Computed values

PBE gives Fe2Co6PdPtNi6 (space group I-42m, no. 121) (remark: doubtful: it includes the strain energy of another functional's geometry) an energy of mixing ΔE_mix (reference states: FeCo3PtNi3 and FeCo3PdNi3, both in space group P-4m2) of -2.231 meV atom⁻¹.